DFT results

the gas-phase reaction Sn(SiH3)4 → Sn(SiH3)3 + SiH3
functional: ωB97M-V//PBE0-D3(BJ)
bond strength as the dissociation enthalpy at T = 298 K: 267.9 kJ/mol
ΔrG (298 K, 1 bar): 216 kJ/mol
ΔrG (500 K, 1 bar): 179 kJ/mol
ΔrG (700 K, 1 bar): 142 kJ/mol

gas-phase reaction GeCl(OiPr)3 → GeCl(OiPr)2 + OiPr
functional: ωB97M-V//PBE0-D3(BJ)
remark: not checked against measurements
bond strength as the dissociation enthalpy at T = 298 K: 377.1 kJ/mol
ΔrG (298 K, 1 bar): 314 kJ/mol
ΔrG (500 K, 1 bar): 269 kJ/mol
ΔrG (700 K, 1 bar): 224 kJ/mol

gas-phase reaction Ir(EtCp)(C2H4)2 → Ir(C2H4)2 + EtCp
functional: r2SCAN-D4//PBE0-D3(BJ)
remark: not checked against measurements
bond strength as the dissociation enthalpy at T = 298 K: 331.7 kJ/mol

the gas-phase reaction Mo(NtBu)2(NEtMe)2 → Mo(NtBu)2(NEtMe) + NEtMe
functional: r2SCAN-D4//PBE0-D3(BJ)
remark: not checked against measurements
bond strength as the dissociation enthalpy at T = 298 K: 296.0 kJ/mol

the gas-phase reaction AlMe2(nPr) → AlMe2 + nPr
functional: r2SCAN-D4//PBE0-D3(BJ)
remark: not checked against measurements
bond strength as the dissociation enthalpy at T = 298 K: 296.1 kJ/mol

gas-phase reaction ZnFCl → ZnF + Cl
functional: PBE0-D3(BJ)
bond strength as the dissociation enthalpy at T = 298 K: 420.8 kJ/mol
ΔS_rxn at 298 K and 1 bar: 129 J/(mol K)

gas-phase reaction GeMe3(NC4H8) → GeMe3 + NC4H8, NC4H8: pyrrolidino
functional: PBE0-D3(BJ)
remark: not checked against measurements
bond strength as the dissociation enthalpy at T = 298 K: 295.6 kJ/mol
ΔS_rxn at 298 K and 1 bar: 184 J/(mol K)

the gas-phase reaction SiF3(OSiMe3) → SiF3 + OSiMe3
functional: ωB97M(2)//PBE0-D3(BJ)
remark: not checked against measurements
bond strength as the dissociation enthalpy at T = 298 K: 608.5 kJ/mol

the gas-phase reaction HfCpCl3 → HfCl3 + Cp
functional: r2SCAN-D4//PBE0-D3(BJ)
remark: not checked against measurements
bond strength as the dissociation enthalpy at T = 298 K: 411.5 kJ/mol

gas-phase reaction SiMe3(GeH3) → SiMe3 + GeH3
functional: CCSD(T)//PBE0-D3(BJ)
bond strength as the dissociation enthalpy at T = 298 K: 318.0 kJ/mol

gas-phase reaction AuCl(PEt3) → AuCl + PEt3
functional: PBE0-D3(BJ)
remark: this method missed its lab check
bond strength as the dissociation enthalpy at T = 298 K: 311.4 kJ/mol
ΔS_rxn at 298 K and 1 bar: 164 J/(mol K)

gas-phase reaction GaMe2(OSiH3) → GaMe(OSiH3) + Me
functional: CCSD(T)//PBE0-D3(BJ)
remark: not checked against measurements
bond strength as the dissociation enthalpy at T = 298 K: 316.9 kJ/mol

gas-phase reaction ZnMe2(SMe2) → ZnMe2 + Me2S
functional: ωB97M(2)//PBE0-D3(BJ)
remark: not checked against measurements
bond strength as the dissociation enthalpy at T = 298 K: 22.4 kJ/mol

gas-phase reaction ZnF(OH) → ZnF + OH
functional: PBE0-D3(BJ)
remark: not checked against measurements
bond strength as the dissociation enthalpy at T = 298 K: 388.3 kJ/mol
ΔS_rxn at 298 K and 1 bar: 140 J/(mol K)

gas-phase reaction GaH2(iPr) → GaH2 + iPr
functional: PBE0-D3(BJ)
remark: not checked against measurements
bond strength as the dissociation enthalpy at T = 298 K: 262.6 kJ/mol
ΔS_rxn at 298 K and 1 bar: 168 J/(mol K)

gas-phase reaction ReO3Me → ReO3 + Me
functional: r2SCAN-D4//PBE0-D3(BJ)
bond strength as the dissociation enthalpy at T = 298 K: 327.6 kJ/mol

gas-phase reaction SiF3(NHMe) → SiF3 + NHMe
functional: ωB97M-V//PBE0-D3(BJ)
remark: not checked against measurements
bond strength as the dissociation enthalpy at T = 298 K: 472.5 kJ/mol
ΔrG (298 K, 1 bar): 423 kJ/mol
ΔrG (500 K, 1 bar): 388 kJ/mol
ΔrG (700 K, 1 bar): 353 kJ/mol

gas-phase reaction BiCl2 → BiCl + Cl
functional: r2SCAN-D4//PBE0-D3(BJ)
remark: not checked against measurements; spin-orbit coupling is treated only roughly
bond strength as the dissociation enthalpy at T = 298 K: 265.6 kJ/mol

gas-phase reaction GeCl4(NCMe) → GeCl4 + MeCN, NCMe: acetonitrile
functional: ωB97M(2)//PBE0-D3(BJ)
remark: not checked against measurements; a ligand is only loosely held
bond strength as the dissociation enthalpy at T = 298 K: 7.1 kJ/mol

gas-phase reaction AuMe(C2H4) → AuMe + C2H4
functional: ωB97M-V//PBE0-D3(BJ)
remark: this method missed its lab check
bond strength as the dissociation enthalpy at T = 298 K: 115.8 kJ/mol
ΔrG (298 K, 1 bar): 76 kJ/mol
ΔrG (500 K, 1 bar): 48 kJ/mol
ΔrG (700 K, 1 bar): 21 kJ/mol

gas-phase reaction Ru(PF3)5 → Ru(PF3)4 + PF3
functional: ωB97M(2)//PBE0-D3(BJ)
remark: this method missed its lab check
bond strength as the dissociation enthalpy at T = 298 K: 190.5 kJ/mol

gas-phase reaction VCl2 → VCl + Cl
functional: PBE0-D3(BJ)
bond strength as the dissociation enthalpy at T = 298 K: 455.8 kJ/mol
ΔS_rxn at 298 K and 1 bar: 127 J/(mol K)

the gas-phase reaction Ru(C2Me2)(CO)4 → Ru(CO)4 + butyne, C2Me2: 2-butyne, butyne: 2-butyne
functional: ωB97M(2)//PBE0-D3(BJ)
remark: this method missed its lab check
bond strength as the dissociation enthalpy at T = 298 K: 119.2 kJ/mol

gas-phase reaction Si(CH2tBu)(NMe2)3 → Si(NMe2)3 + CH2tBu
functional: ωB97M(2)//PBE0-D3(BJ)
bond strength as the dissociation enthalpy at T = 298 K: 375.8 kJ/mol